| formula | space group | system | functional | remark | result |
|---|---|---|---|---|---|
| lead iridium rhodium nitride (Pb₂IrRhN₂) | No. 47 | - | PET-OMat-S (machine-learned potential) | - | minimum optical phonon frequency ω_min at the Γ point (imaginary modes negative) -33.52 cm^-1 |
| ZrTiN₂O | No. 42 | - | MACE-MPA-0 (machine-learned potential) | - | average volume per atom 16.3 A^3/atom |
| lead tin fluoride (Pb₂SnF₈) | No. 12 | - | HSE06 hybrid DFT | without LO-TO splitting | highest Γ-point phonon frequency 582 cm^-1 |
| strontium calcium bismuth oxide (SrCaBi₄O₈) | No. 8 | under biaxial strain of -1.2% in the (100) plane | PET-OMAD-S+D3(BJ) (machine-learned potential) | - | minimum optical phonon frequency ω_min at the Γ point (imaginary modes negative) 36.98 cm^-1 |